Calculations on Ca3S2Cl2 (space group C2/m) with r2SCAN+rVV10 yield a splitting of the top two valence bands of 0.00 eV. Calculations on Rb$_{2}$LiIrH$_{6}$ (space group P$\bar{3}$m1) with DFT-r2SCAN yield a splitting of the top two valence bands of 0.00 eV. With DFT-r2SCAN, we obtain for Mg$_{2}$TiSiN$_{4}$ (space group Pmn2$_{1}$) a splitting of the top two valence bands of 0.00 eV. Calculations on Ba2Ca2BiAsO (space group I4mm) with r2SCAN+rVV10 yield a splitting of the top two valence bands of 0.00 eV. With DFT-r2SCAN, we obtain for Sr2Zn3O5 (space group Immm) a splitting of the top two valence bands of 0.50 eV. Calculations on Rb$_{2}$Na$_{3}$ReO$_{6}$ (space group C2/m) with DFT-r2SCAN yield a splitting of the top two valence bands of 0.01 eV. Calculations on C$_{12}$H$_{12}$N$_{4}$O$_{8}$P$_{2}$Zn$_{2}$ (space group P2$_{1}$/c) with r2SCAN+rVV10 yield a splitting of the top two valence bands of 0.00 eV. With DFT-r2SCAN, we obtain for LiSr$_{2}$(CN$_{2}$)I$_{3}$ (space group Fd$\bar{3}$m) a splitting of the top two valence bands of 0.00 eV. With DFT-r2SCAN, we obtain for MgZn3O4 (space group Cm) a splitting of the top two valence bands of 0.00 eV. Calculations on Tl2CeSe2Cl2 (space group I4/mmm) with r2SCAN+rVV10 yield a splitting of the top two valence bands of 0.94 eV. With r2SCAN+rVV10, we obtain for Cs2PdI2Br4 (space group I4/mmm) a splitting of the top two valence bands of 0.00 eV. With DFT-r2SCAN, we obtain for K$_{3}$TlLa$_{2}$O$_{6}$ (space group C2/m) a splitting of the top two valence bands of 0.00 eV. With DFT-r2SCAN, we obtain for Na$_{2}$MgZn$_{2}$Se$_{4}$ (space group C2/m) a splitting of the top two valence bands of 0.57 eV. Calculations on Th$_{3}$As$_{2}$N$_{2}$ (space group C2/m) with DFT-r2SCAN yield a splitting of the top two valence bands of 0.15 eV. Calculations on Rb$_{2}$Ga$_{2}$Se$_{3}$ (space group C2/m) with r2SCAN+rVV10 yield a splitting of the top two valence bands of 0.84 eV. Calculations on AgAuAl$_{2}$O$_{4}$ (space group P$\bar{6}$m2) with DFT-r2SCAN yield a splitting of the top two valence bands of 1.31 eV. With DFT-r2SCAN, we obtain for Hf7SiO16 (space group P-1) a splitting of the top two valence bands of 0.01 eV. With DFT-r2SCAN, we obtain for Li$_{2}$HoIO$_{6}$ (space group R$\bar{3}$) a splitting of the top two valence bands of 0.00 eV. Calculations on Ca$_{8}$As$_{5}$H (space group I$\bar{4}$) with r2SCAN+rVV10 yield a splitting of the top two valence bands of 0.00 eV. Calculations on NaLiBrCl (space group P6$_{3}$mc) with r2SCAN+rVV10 yield a splitting of the top two valence bands of 0.00 eV. With DFT-r2SCAN, we obtain for AgNb$_{13}$O$_{33}$ (space group C2) a splitting of the top two valence bands of 0.23 eV. With r2SCAN+rVV10, we obtain for Ba$_{4}$P$_{2}$O (space group I4/mmm) a splitting of the top two valence bands of 0.00 eV. Calculations on NaScCr$_{2}$O$_{8}$·2H$_{2}$O (space group C2/c) with DFT-r2SCAN yield a splitting of the top two valence bands of 0.00 eV. Calculations on Tl$_{2}$SeCl$_{6}$ (space group Fm$\bar{3}$m) with r2SCAN+rVV10 yield a splitting of the top two valence bands of 0.31 eV.